Calculated properties

According to r2SCAN+SOC, ThSi (space group P6$_3$/mmc, no. 194) (wurtzite input cell) has a formation energy from the elements of -0.30 eV atom⁻¹. Measurements on ThSi (Pnma) find a formation enthalpy of -126 kJ/mol (298 K).